Calculated properties

At the HSE06 level, C incorporated on the Al sublattice (C_Al) in 2H-AlN (net spin 1 μB at charge -2 and 0 μB at charge -3, in a metastable form at charge -3) (remark: it has rearranged away from the named sites; one charge is never the lowest (negative U); such energies were too low in their lab check) shows a vertical optical ionization energy, electron to the conduction band, initial charge state -3 of 1.75 eV and a vertical emission energy for radiative capture of a hole by the defect in charge state -3 of 3.84 eV. At the ωB97M-V/SMD//B3LYP-D4 level, Si-O bond breaking by H3PO4(aq) plus H3O⁺(aq) in SiO2 modeled as a Si(OSiH3)(OH)F-OSiH3 cluster (3 further explicit waters, etchant at 1 mol/L, its parts already together, associative path) (remark: this method missed its lab check) shows an Eel(product complex) − Eel(separated reactants) of -37.0 kJ/mol. According to r2SCAN on HSE06 geometries, a Cu–Zr defect pair (Cu_i–Zr_Si) in α-quartz SiO2 (charge +2, spin 1/2, about C1 symmetry, nucleus: Zr with 4 O at 1.88 to 2.06 Å, part of the defect, 3.0 Å from the atom with the most spin) has a spin density integrated over the atom's Voronoi cell of -0.004 electrons. According to harmonic transition-state theory on r2SCAN+rVV10//rev-vdW-DF2, the reaction SiH3F* → SiH2F* + H* on Ni/Si-terminated NiSi(010) (axes b < a < c) (remark: the same calculation in rev-vdW-DF2 missed its lab check on barriers; the barrier may be too low, as DFT didn't follow the whole path) has a log10 k_fwd (s⁻¹) at 200 °C of 11.5, a log10 k_fwd (s⁻¹) at 300 °C of 11.8, a log10 k_fwd (s⁻¹) at 400 °C of 12.1 and a log10 of the reactive sticking coefficient at 300 °C of 0.0. According to HSE06, a La–F defect pair (La_Hf–F_O) in ordered Hf0.5Zr0.5O2 in Pc (polar orthorhombic phase, Hf and Zr in alternate (001) planes, charge -1, spin 1/2, on the O site with 1 Hf and 2 Zr at a mean 2.11 Å, about C1 symmetry, nucleus: Hf with 7 O at 2.05 to 2.23 Å, 3.38 Å from the atom with the most spin) (remark: hardly checked against measurements for such a metal; the isotropic part lacks core polarization) has a ¹⁷⁷Hf HFC principal value Aii (lowest in magnitude) of 26.9 MHz, a hafnium-177 hyperfine interaction tensor eigenvalue with the middle absolute value of 29.0 MHz and a largest-magnitude principal value of the ¹⁷⁷Hf hyperfine tensor of 29.9 MHz. At the transition-state theory on PBEsol with r2SCAN+rVV10's prefactor level, an adsorbed Au monomer at a type-B step (triangular microfacet) on Zn(0001) (remark: the same calculation in r2SCAN+rVV10 missed its lab check on barriers; the adatom is metastable, as it's lower once it enters or rearranges the surface; the prefactor is assumed, and may be tenfold off; only a scale, as the barrier is under 3 kT) shows a step-edge exchange rate per path for adatom descent at 25 °C of 6.4e+11 s⁻¹, a step-edge exchange rate per path for adatom descent at 100 °C of 7.4e+11 s⁻¹, a step-edge exchange rate per path for adatom descent at 250 °C of 8.6e+11 s⁻¹ and a step-edge exchange rate per path for adatom descent at 400 °C of 9.4e+11 s⁻¹. At the r2SCAN+rVV10//rev-vdW-DF2 level, H elimination from adsorbed Si3H8 to adsorbed SiH3SiH2SiH2 on Si-terminated RhSi(011) (MnP-type, lattice axes b < a < c) carrying 10.1 F/nm² (1.58 nm² cell) (remark: the same calculation in rev-vdW-DF2 missed its lab check on clean surfaces' barriers; the surface itself rearranges; the layer rearranges into a lower form than its reference; the layer has a lower arrangement that the search missed; counts from the reactant's rearranged layer; may include a further rebuilding of the surface; a lower path, on which other bonds change too, may exist; the barrier may be too low, as DFT didn't follow the whole path; DFT didn't follow the whole path) shows an Ea from the adsorbed reactant of 0.17 eV. According to PBEsol, the Si adatom on the (110) surface of cubic Mo in Im-3m (unreconstructed, with the step along [1-11], on the vicinal (5 4 -1) surface with terraces 11.5 Å wide, one Si per 8.1 Å of step, with Si in the terrace's middle, bonded to 2 Mo of the terrace) has a z − z(unrelaxed terrace) of 1.83 Å and a nearest Si–Mo separation of 2.41 Å. According to r2SCAN+rVV10, a free-standing (210)-cut slab of Pbca TiO2 (brookite) containing 4 layers of metal atoms (indexed on a 9.2 × 5.4 × 5.1 Å cell, with 4 HF taken up on each face per 73 Å² cell) (remark: not checked against measurements; sensitive to the arrangement of H; the k-mesh can miss a band edge) has a bulk-referenced electron affinity (average of the two surfaces) of 5.03 eV. According to TASK, an O vacancy near the interface of amorphous La2O3 on amorphous SiO2 (0.1 Å into the amorphous SiO2 from interface 2, at a site bonded to 2 La + 1 Si) (remark: one site in one model; a nearby site is lower; a lower state of another sort isn't counted; includes a wider rearrangement of the stack; not converged with the cell's size; the same calculation in HSE06 missed its lab check) has an effective electron correlation energy, U_eff, of the defect in charge state +1 of -0.89 eV. According to r2SCAN+rVV10, a surface Hf atom (bonded to 7 O, and to Cl of the adsorbate; 3.6 Å below the adsorbate-free surface's top heavy atom) beside intact adsorbed WCl6 on a-HfO2 with OH coverage of 6.7 nm⁻² (coverage 0.84 per nm²) (remark: one small patch, and a learned potential made the glass; at best metastable, as a reacted form is lower; a bond of the surface opens) has a minimum Hf–O bond length of 2.05 Å, a d_max(Hf–O) of 2.41 Å and a hafnium–chlorine bond distance to the adsorbate of 2.98 Å. According to rev-vdW-DF2, CH3CH2CH3* → CH3CH2CH2* + H* on Co/Si-terminated CoSi2(110) (remark: not checked against measurements) has a reaction energy for separately adsorbed reactants and products of 0.08 eV. According to LAK on r2SCAN geometries, an O atom (bonded to 4 In; 3.44 Å from the defect) at an O vacancy (charge +2; the missing O was bonded to 2 In and 1 Ga; nearest metals In at 2.2 Å, In at 2.3 Å, Ga at 2.8 Å, Ga at 3.3 Å and Ga at 3.5 Å) in amorphous indium-gallium oxide (1:2 In:Ga) (remark: such values missed their lab check; a learned potential made the glass; includes a lasting rearrangement of the glass) has a ¹⁷O C_Q of 4.55 MHz. At the PBEsol on r2SCAN geometries level, a lattice Se atom given an initial recoil energy in WSe2 (tungsten selenide) (2H polytype, bonded to 3 W, 150-atom cell at 0 K, at r2SCAN+rVV10's lattice, kicked about 3° off [0001], 47° from pointing at a bonded neighbour, on a line that passes 0.2 Å from the Se atom 3.3 Å ahead, one trajectory after a recoil of 42.8 eV) (remark: not checked against measurements; run without spin, though a magnetic state lies lower) shows an excess energy of the relaxed damaged cell over the undamaged cell of 7.94 eV. According to PBEsol on r2SCAN geometries, Li migration by the vacancy mechanism in ZrC in Fm-3m (on Zr's site, paired with a vacancy of Zr) (remark: not checked against measurements) has a vacancy–solute binding energy, positive for attraction of 3.53 eV. According to r2SCAN+rVV10, one H2 molecule in non-crystalline Y2Si2O7 (at one cell's bottleneck, in a ring of 3 Y, 3 Si and 6 O atoms, centred 1.97 Å from the nearest atom of the undisturbed glass, closest contact H to O 1.90 Å, at the transition state) (remark: a learned potential made the glass) has a harmonic vibrational frequency of the guest's highest mode with the glass atoms frozen of 4380 1/cm, a rigid-host harmonic frequency ω of guest mode 2 (in descending order of frequency) of 850 1/cm, a 3rd highest harmonic eigenfrequency of the guest with the glass immobilised of 730 1/cm, a 4th highest harmonic frequency from the guest-only partial Hessian of 650 1/cm and a 5th highest harmonic frequency from the guest-only partial Hessian of 390 1/cm. According to r²SCAN, interstitial O in amorphous InGaZnO4 (cooled at 270 K/ps) (remark: a learned potential made the glass; not checked against measurements, and a related check on crystals missed) has a width (standard deviation) of the distribution over sites of VBM-referenced (0/-2) transition levels of 0.20 eV. According to vdW-DF2, ZrCl4/TaC(100), clean surface (coverage 0.78 per nm², intact) has a shortest bond length between an Zr atom of the adsorbate and an C atom of the surface of 2.13 Å. According to binary-encounter-Bethe (BEB) theory on G0W0 levels//ωB97X-D3(BJ), gaseous NCl2 (name: nitrogen dichloride) (remark: this method missed its lab check) has a maximum total EI cross section of 8.38 Å². At the r²SCAN level, an O atom (bonded to 1 Ga and 2 Zn; 2.71 Å from the defect) at an O vacancy with one H 3.6 Å away (charge -1; as H on metal; the missing O was bonded to 4 Zn; the metals nearest to the vacant site are Zn at 1.6 Å, In at 1.6 Å, Zn at 1.9 Å, Zn at 3.3 Å and Zn at 3.5 Å) in amorphous In-Ga-Zn oxide (In:Ga:Zn = 1:3:6) (remark: not checked against measurements; a learned potential made the glass; metals trap two of the electrons, and in HSE06 such forms are almost never as stable as charge +1; without the cell's charged background, about 0.2 eV higher per unit of positive charge; with the core hole its sign may differ) shows an initial-state O 1s core-level shift (CLS) from the mean O binding energy in the defect-free film of -0.59 eV and an initial-state O 1s core-level binding energy shift relative to the same atom in the defect-free structure of -0.13 eV. According to PBEsol, an adsorbed Pd monomer at a type-B step (triangular microfacet) on Ru(0001) (remark: the same calculation in r2SCAN+rVV10 missed its lab check on metal adatoms) has an E_ads at the step foot (vs. free atom, negative = bound) of -4.805 eV. At the r2SCAN+rVV10 level, a freestanding ZnO thin film with (0001) orientation and 7 cation layers derived from the wurtzite structure (P63mc) (2×2 cell, with 2 × (OH⁻ added on the positive face and H⁺ added on the negative face), doped with 1 Mg for Zn per 36 Å² cell, dopants in the outermost cation layer at the polarization's positive face) (remark: not checked against measurements) shows a mean doping-induced bond-vector change in cation layer 7 from the positive polar face of 0.00 Å. At the r²SCAN level, Pt diffusing interstitially in hexagonal TiB2 (titanium boride) in P6/mmm shows a net atomic charge of Pt from Bader analysis, lowest-energy state of -1.65 e, a local magnetic moment on Pt in the most stable configuration of 0 μB, a defect relaxation volume in the ground state of 26.7 Å³, a nearest platinum-boron separation in the lowest-energy state of 1.98 Å and a nearest platinum-titanium separation in the lowest-energy state of 2.49 Å. At the r2SCAN+rVV10 level, an O vacancy in the interfacial region between an amorphous Al2O3 film and the SnO(001) substrate (2.6 Å into the amorphous Al2O3 from interface 2, at a site bonded to 3 Al) (remark: one site in one model; shallow levels aren't counted) shows a thermodynamically stable charge state for all Fermi levels in the SnO gap of 0.00 e.